Computed values

bare W(110), surface W atom (bonded to 10 W, and to O of the adsorbate; level with the adsorbate-free surface's top heavy atom; one of 3 alike) beside the adsorbed product of the step MoO2Cl2 → MoOCl2* + O*, coverage 0.88 per nm² by r2SCAN ΔSCF on r2SCAN+rVV10 geometries (remark: its lab check passed, but had no case like this; the product may have lower forms) -> W 4f7/2 BE (vs. EF, one-point calibration to experiment) 31.44 eV, XPS chemical shift of W 4f7/2 from the substrate component 0.05 eV, W 4f7/2 core-level shift excluding final-state screening, relative to the same line of the substrate 0.21 eV, relaxation contribution to the W 4f7/2 chemical shift with respect to the substrate peak -0.16 eV